Calculated properties

Pd₁₂O₆BrCl₁₁ (C2), gap: own, wavelength: 193, period: 100, width: 30, height: 150
functional: Meep, on r2SCAN
wire-grid extinction ratio at 193 nm: 16.9 dB
wire-grid transmittance at 193 nm: 40 %

ScGaTi₄Nb₂O₁₆ (P2)
functional: Meep, on r2SCAN with the gap of HSE06
wire-grid extinction ratio at 193 nm: 31.1 dB
wire-grid transmittance at 193 nm: 26 %

CdZn₃Sb₈O₁₆ (C2)
functional: Meep, on r2SCAN+rVV10 with the gap of HSE06
wire-grid extinction ratio at 193 nm: 40.2 dB
wire-grid transmittance at 193 nm: 28 %

Ba2AlNbO6 (Fm-3m)
functional: Meep, on r2SCAN with the gap of HSE06
wire-grid extinction ratio at 193 nm: 18.0 dB
wire-grid transmittance at 193 nm: 29 %

InGa₃Al₄I₁₆ (P2), gap: HSE06, wavelength: 193, period: 100, width: 30, height: 150
functional: Meep, on r2SCAN with the gap of HSE06
wire-grid extinction ratio at 193 nm: 38.0 dB
wire-grid transmittance at 193 nm: 28 %

K₂Pt₃SnS₆ (R-3m)
functional: Meep, on r2SCAN with the gap of HSE06
wire-grid extinction ratio at 193 nm: 29.4 dB
wire-grid transmittance at 193 nm: 27 %

MgNi₂V₂O₈ (Cmce)
functional: Meep, on r2SCAN with the gap of HSE06
wire-grid extinction ratio at 193 nm: 36.7 dB
wire-grid transmittance at 193 nm: 23 %

HfGe2N4 (P-3m1)
functional: Meep, on r2SCAN with the gap of HSE06
wire-grid extinction ratio at 193 nm: 30.4 dB
wire-grid transmittance at 193 nm: 23 %

La₇AcO₈Te₂Se₂ (Amm2)
functional: Meep, on r2SCAN+rVV10 with the gap of HSE06
wire-grid extinction ratio at 193 nm: 39.0 dB
wire-grid transmittance at 193 nm: 25 %

GdTiNbO₆ (Pna2₁)
functional: Meep, on r2SCAN with the gap of HSE06
wire-grid extinction ratio at 193 nm: 33.4 dB
wire-grid transmittance at 193 nm: 25 %

Cu₃TiO₄ (C2/m)
functional: Meep, on r2SCAN+U with the gap of HSE06
wire-grid extinction ratio at 193 nm: 32.9 dB
wire-grid transmittance at 193 nm: 28 %

Co2Fe4TeSe5 (P-6m2)
functional: Meep, on r2SCAN
wire-grid extinction ratio at 193 nm: 24.6 dB
wire-grid transmittance at 193 nm: 28 %

Bi₂Ga₂Al₂O₉ (Pbam), gap: HSE06, wavelength: 193, period: 100, width: 30, height: 150
functional: Meep, on r2SCAN with the gap of HSE06
wire-grid extinction ratio at 193 nm: 30.9 dB
wire-grid transmittance at 193 nm: 25 %

CoFe₂Te₃ (Pmmn)
functional: Meep, on r2SCAN with the gap of HSE06
wire-grid extinction ratio at 193 nm: 33.8 dB
wire-grid transmittance at 193 nm: 26 %

Sn₁₇Te₇S₂₄Cl₂₀ (P1)
functional: Meep, on r2SCAN+rVV10 with the gap of HSE06
wire-grid extinction ratio at 193 nm: 34.0 dB
wire-grid transmittance at 193 nm: 27 %

BiCdO2Br (Pnma)
functional: Meep, on r2SCAN with the gap of HSE06
wire-grid extinction ratio at 193 nm: 38.2 dB
wire-grid transmittance at 193 nm: 25 %

hexagonal perovskite Ba₅Nb₄O₁₅, gap: HSE06, wavelength: 193, period: 100, width: 30, height: 150
functional: an index that was given by hand
remark: with an index that was given by hand
wire-grid extinction ratio at 193 nm: 54.2 dB
wire-grid transmittance at 193 nm: 28 %
film's refractive index n at 193 nm: 2.19
film's extinction coefficient k at 193 nm: 1.17

CsCdInS3 (Cmcm)
functional: Meep, on r2SCAN with the gap of HSE06
wire-grid extinction ratio at 193 nm: 26.7 dB
wire-grid transmittance at 193 nm: 28 %

Li₄Ag₂Te₃ (P-3m1)
functional: Meep, on r2SCAN+D4 with the gap of HSE06
wire-grid extinction ratio at 193 nm: 21.3 dB
wire-grid transmittance at 193 nm: 33 %

As₂O₂S (Pc), gap: HSE06, wavelength: 193, period: 100, width: 30, height: 150
functional: Meep, on r2SCAN+rVV10 with the gap of HSE06
wire-grid extinction ratio at 193 nm: 34.6 dB
wire-grid transmittance at 193 nm: 28 %

Gd₂Ti₂O₇ (Fd-3m)
functional: Meep, on r2SCAN with the gap of HSE06
wire-grid extinction ratio at 193 nm: 24.3 dB
wire-grid transmittance at 193 nm: 34 %

In7AlSb8 (F-43m)
functional: Meep, on r2SCAN+rVV10 with the gap of HSE06
wire-grid extinction ratio at 193 nm: 10.9 dB
wire-grid transmittance at 193 nm: 29 %

CsTi₂SbO₆ (R3)
functional: Meep, on r2SCAN with the gap of HSE06
wire-grid extinction ratio at 193 nm: 42.4 dB
wire-grid transmittance at 193 nm: 26 %

Ba₂Fe₄OS₅ (P2₁), gap: HSE06, wavelength: 193, period: 100, width: 30, height: 135
functional: Meep, on r2SCAN with the gap of HSE06
wire-grid extinction ratio at 193 nm: 44.5 dB
wire-grid transmittance at 193 nm: 32 %

Nb₅SiSb₂ (I4/mcm), gap: HSE06, wavelength: 193, period: 100, width: 30, height: 150
functional: Meep, on r2SCAN+rVV10
wire-grid extinction ratio at 193 nm: 27.7 dB
wire-grid transmittance at 193 nm: 29 %

CdZn₃Mn₄S₈ (P-4), gap: HSE06, wavelength: 193, period: 100, width: 27, height: 150
functional: Meep, on r2SCAN with the gap of HSE06
wire-grid extinction ratio at 193 nm: 49.1 dB
wire-grid transmittance at 193 nm: 35 %

Ba₃GaS₄Cl (Pnma), gap: HSE06, wavelength: 193, period: 100, width: 30, height: 150
functional: an index that was given by hand
remark: a lower bound, with an index that was given by hand
wire-grid extinction ratio at 193 nm: 64.4 dB

Ni₂FeO₃ (Immm)
functional: Meep, on r2SCAN with the gap of HSE06
wire-grid extinction ratio at 193 nm: 22.0 dB
wire-grid transmittance at 193 nm: 27 %

GaAlSe2Br2 (Pm), gap: G0W0, wavelength: 193, period: 100, width: 30, height: 150
functional: Meep, on r2SCAN with the gap of G0W0@r2SCAN
wire-grid extinction ratio at 193 nm: 22.9 dB
wire-grid transmittance at 193 nm: 26 %

BiPtSbO6 (P312)
functional: Meep, on r2SCAN+rVV10 with the gap of HSE06
wire-grid extinction ratio at 193 nm: 37.2 dB
wire-grid transmittance at 193 nm: 21 %

ScSb₃O₆ (P2₁)
functional: Meep, on r2SCAN+rVV10 with the gap of HSE06
wire-grid extinction ratio at 193 nm: 37.8 dB
wire-grid transmittance at 193 nm: 26 %

SrCa₆Pd₃O₁₂ (P2/c)
functional: Meep, on r2SCAN with the gap of HSE06
wire-grid extinction ratio at 193 nm: 38.5 dB
wire-grid transmittance at 193 nm: 27 %